DFT results

At the DFT (r2SCAN) level, Nb<sub>3</sub>VB<sub>4</sub> [Cm] shows a crystal density of 7.124 g/cm3, a ⟨d<sub>NN</sub>⟩ of 2.104 angstrom, an a-axis length of 6.486 angstrom, a length of lattice vector b of 6.233 angstrom, a lattice constant c of 4.595 angstrom and a β angle of the conventional unit cell of 110.7 degrees.
At the hybrid DFT (HSE06) level, HfTi<sub>11</sub>N<sub>16</sub> [Pm] shows a crystal density of 5.516 g/cm3, a ⟨d<sub>NN</sub>⟩ of 1.979 angstrom, an a-axis length of 9.265 angstrom, a length of lattice vector b of 3.010 angstrom, a lattice constant c of 10.03 angstrom and a β angle of the conventional unit cell of 90.70 degrees.
At the DFT (r2SCAN) level, HgIn<sub>2</sub>PbBr<sub>4</sub> [C2/m] shows a crystal density of 5.933 g/cm3, a ⟨d<sub>NN</sub>⟩ of 3.090 angstrom, an a-axis length of 13.58 angstrom, a length of lattice vector b of 4.516 angstrom, a lattice constant c of 9.501 angstrom and a β angle of the conventional unit cell of 113.1 degrees.
At the DFT (r2SCAN) level, Au4Ag2CdSn2 [Cm] shows a crystal density of 12.56 g/cm3, a ⟨d<sub>NN</sub>⟩ of 2.797 angstrom, an a-axis length of 9.273 angstrom, a length of lattice vector b of 3.422 angstrom, a lattice constant c of 11.49 angstrom and a β angle of the conventional unit cell of 101.1 degrees.
At the DFT (r2SCAN) level, Ag<sub>5</sub>Cu<sub>2</sub>Au [Pmm2] shows a crystal density of 11.28 g/cm3, a ⟨d<sub>NN</sub>⟩ of 2.723 angstrom, an a-axis length of 2.915 angstrom, a length of lattice vector b of 5.821 angstrom, a lattice constant c of 7.493 angstrom and an average bond length from Cu to its 11 closest atoms of 2.738 angstrom.
According to DFT (r2SCAN), Nb<sub>4</sub>Si<sub>4</sub>BiSb<sub>3</sub> [I4mm] has a crystal density of 7.881 g/cm3, a ⟨d<sub>NN</sub>⟩ of 2.710 angstrom, an a-axis length of 5.192 angstrom, a lattice constant c of 16.54 angstrom, an average bond length from Sb to its 9 closest atoms of 3.070 angstrom and an average bond length from Bi to its 9 closest atoms of 3.070 angstrom.
At the DFT (r2SCAN) level, Cu<sub>4</sub>In<sub>4</sub>Se<sub>7</sub>S [Imm2] shows a crystal density of 5.582 g/cm3, a ⟨d<sub>NN</sub>⟩ of 2.431 angstrom, an a-axis length of 8.192 angstrom, a length of lattice vector b of 8.203 angstrom, a lattice constant c of 11.49 angstrom and an average bond length from S to its 4 closest atoms of 2.410 angstrom.
At the DFT (r2SCAN) level, IrRh2Pt12 [I4/m] shows a crystal density of 20.14 g/cm3, a ⟨d<sub>NN</sub>⟩ of 2.757 angstrom, an a-axis length of 6.204 angstrom, a lattice constant c of 11.73 angstrom, an average bond length from Rh to its 12 closest atoms of 2.769 angstrom and an average bond length from Ir to its 12 closest atoms of 2.764 angstrom.
At the r2SCAN+D3(BJ) level, Pd<sub>10</sub>Sn<sub>2</sub>Te<sub>3</sub>Se [Amm2] shows a crystal density of 9.487 g/cm3, a ⟨d<sub>NN</sub>⟩ of 2.640 angstrom, an a-axis length of 5.660 angstrom, a length of lattice vector b of 5.660 angstrom, a lattice constant c of 19.27 angstrom and an average bond length from Te to its 4 closest atoms of 2.640 angstrom.
At the DFT-PBEsol level, Fe6CrMo2Mn3 [Immm] shows a crystal density of 8.899 g/cm3, a ⟨d<sub>NN</sub>⟩ of 2.437 angstrom, an a-axis length of 4.023 angstrom, a length of lattice vector b of 5.716 angstrom, a lattice constant c of 12.07 angstrom and an average bond length from Cr to its 8 closest atoms of 2.423 angstrom.
According to DFT (r2SCAN), Ba<sub>4</sub>InGa<sub>3</sub>Bi<sub>4</sub> [P3m1] has a crystal density of 6.756 g/cm3, a ⟨d<sub>NN</sub>⟩ of 3.078 angstrom, an a-axis length of 9.509 angstrom, a lattice constant c of 5.365 angstrom, an average bond length from Ga to its 6 closest atoms of 3.132 angstrom and an average bond length from In to its 6 closest atoms of 3.238 angstrom.
According to DFT (r2SCAN), Hf<sub>2</sub>ZrCoNi<sub>2</sub>Al<sub>3</sub> [Amm2] has a crystal density of 8.397 g/cm3, a ⟨d<sub>NN</sub>⟩ of 2.550 angstrom, an a-axis length of 3.495 angstrom, a length of lattice vector b of 11.79 angstrom, a lattice constant c of 6.774 angstrom and an average bond length from Zr to its 11 closest atoms of 2.857 angstrom.
At the DFT-PBEsol level, NaTiAlTaO<sub>6</sub> [R3] shows a crystal density of 5.408 g/cm3, a ⟨d<sub>NN</sub>⟩ of 1.946 angstrom, an a-axis length of 5.269 angstrom, a lattice constant c of 14.36 angstrom, an average bond length from Al to its 3 closest atoms of 1.839 angstrom and an average bond length from Ti to its 3 closest atoms of 1.943 angstrom.
At the DFT (r2SCAN) level, FePtAu<sub>4</sub> [C2/m] shows a crystal density of 17.45 g/cm3, a ⟨d<sub>NN</sub>⟩ of 2.772 angstrom, an a-axis length of 12.43 angstrom, a length of lattice vector b of 2.913 angstrom, a lattice constant c of 5.608 angstrom and a β angle of the conventional unit cell of 103.1 degrees.
At the DFT (r2SCAN) level, Ag<sub>12</sub>Al<sub>5</sub>Ga [P-62m] shows a crystal density of 8.386 g/cm3, a ⟨d<sub>NN</sub>⟩ of 2.754 angstrom, an a-axis length of 7.731 angstrom, a lattice constant c of 5.734 angstrom, an average bond length from Al to its 11 closest atoms of 2.805 angstrom and an average bond length from Ga to its 11 closest atoms of 2.794 angstrom.
According to hybrid DFT (HSE06), GaAl<sub>3</sub>SbPAs<sub>2</sub> [Amm2] has a crystal density of 3.960 g/cm3, a ⟨d<sub>NN</sub>⟩ of 2.444 angstrom, an a-axis length of 4.065 angstrom, a length of lattice vector b of 8.142 angstrom, a lattice constant c of 11.48 angstrom and an average bond length from P to its 4 closest atoms of 2.429 angstrom.
According to DFT-PBEsol, CsRb<sub>2</sub>Au<sub>3</sub>SbAs [Cm] has a crystal density of 7.180 g/cm3, a ⟨d<sub>NN</sub>⟩ of 2.954 angstrom, an average bond length from Sb to its 3 closest atoms of 2.647 angstrom and an average bond length from As to its 3 closest atoms of 2.515 angstrom.
At the DFT (r2SCAN) level, Nb<sub>8</sub>Mn<sub>3</sub>Fe<sub>5</sub> [Pm-3m] shows a crystal density of 8.541 g/cm3, a ⟨d<sub>NN</sub>⟩ of 2.653 angstrom, an a-axis length of 6.134 angstrom, an average bond length from Mn to its 8 closest atoms of 2.654 angstrom and an average bond length from Fe to its 8 closest atoms of 2.657 angstrom.
At the DFT (r2SCAN) level, CdHg<sub>3</sub>As<sub>8</sub> [C222] shows a crystal density of 7.008 g/cm3, a ⟨d<sub>NN</sub>⟩ of 2.540 angstrom, an a-axis length of 11.41 angstrom, a length of lattice vector b of 11.43 angstrom, a lattice constant c of 4.776 angstrom and an average bond length from Cd to its 4 closest atoms of 2.739 angstrom.
When Li2SnS3 (monoclinic, C2/c) is measured, the density is 3.507 g/cm³ (X-ray density). At the DFT-PBEsol level, Li<sub>2</sub>SnS<sub>3</sub> [Cmc2<sub>1</sub>] shows a crystal density of 2.894 g/cm3, a ⟨d<sub>NN</sub>⟩ of 2.385 angstrom, an a-axis length of 12.01 angstrom, a length of lattice vector b of 6.871 angstrom, a lattice constant c of 6.363 angstrom and an average bond length from S to its 4 closest atoms of 2.424 angstrom.
At the HSE06+D3 level, H<sub>6</sub>SeSBr<sub>2</sub> [R3m] shows a crystal density of 2.789 g/cm3, a ⟨d<sub>NN</sub>⟩ of 1.608 angstrom, an a-axis length of 5.549 angstrom, a lattice constant c of 18.55 angstrom, an average bond length from S to its 3 closest atoms of 1.383 angstrom and an average bond length from Se to its 3 closest atoms of 1.513 angstrom.
At the DFT-PBEsol level, Cu2Fe2Co2SnGe3 [Pmm2] shows a crystal density of 8.803 g/cm3, a ⟨d<sub>NN</sub>⟩ of 2.412 angstrom, an a-axis length of 3.791 angstrom, a length of lattice vector b of 5.034 angstrom, a lattice constant c of 6.854 angstrom and an average bond length from Ge to its 6 closest atoms of 2.431 angstrom.
At the DFT (r2SCAN) level, Zr2Nb2Ta4Si3Ge [I4mm] shows a crystal density of 9.874 g/cm3, a ⟨d<sub>NN</sub>⟩ of 2.705 angstrom, an a-axis length of 5.347 angstrom, a lattice constant c of 14.70 angstrom, an average bond length from Ge to its 9 closest atoms of 2.762 angstrom and an average bond length from Si to its 9 closest atoms of 2.735 angstrom.
According to DFT (r2SCAN), In<sub>6</sub>Ga<sub>2</sub>NAs<sub>7</sub> [P1] has a crystal density of 6.139 g/cm3, a ⟨d<sub>NN</sub>⟩ of 2.435 angstrom, an a-axis length of 7.097 angstrom, a length of lattice vector b of 7.168 angstrom, a lattice constant c of 7.267 angstrom and a ⟨d<sub>NN</sub>⟩ for Ga of 2.046 angstrom.